[r²SCAN on r²SCAN+rVV10 geometries] hydroxylated monoclinic HfO2(-111), with 2.3 terminal OH, 2.3 bridging OH and 2.3 H2O per nm², N atom (in C12H33HfN4; bonded to 2 C and Hf; one of 2 alike) of reacted Hf(NEtMe)4 (turned into C12H33HfN4 (with H from the slab, on Hf and O)), coverage 0.76 per nm² (remark: other products may be lower): Bader charge of N (ground state) = -1.26 e, Bader charge of N (with the core hole, counting its charge) = -1.19 e, adsorbate's gain of Bader electrons with the core hole (which overstates the charge transfer) = 0.16
[r2SCAN meta-GGA] beta-Si3N4 (P63/m), Mg on Si's site next to Mg on Si's site, charge -2, atom: N with 2 Si at 1.62 to 1.65 Å and 1 Mg at 1.93 Å, 1.9 Å from the defect: Bader charge of N (ground state) = -2.28 e, change in the Bader charge of N (from the perfect crystal) = 0.03 e